AlZn6Cu11PbGe5Se24 (P1) by hybrid DFT (HSE06) => magnetization M 0.00 μB per atom
Mn2PtB2 (Cmmm) by DFT (r2SCAN) => magnetization M 0.00 μB per atom
Na12B3N7 (P1) by DFT (r2SCAN) => magnetization M 0.00 μB per atom
CdPbGeS4 (I-4) by DFT (r2SCAN) => magnetization M 0.00 μB per atom
RhRu7Si8 (Pm-3m) by DFT (r2SCAN) => magnetization M 0.00 μB per atom
CsPd4TeSe (Amm2) by DFT (r2SCAN) => magnetization M 0.00 μB per atom
GaMo4Si7 (Pm) by DFT (r2SCAN) => magnetization M 0.00 μB per atom
SnCo2Ge (P21/c) by DFT (r2SCAN) => magnetization M 0.00 μB per atom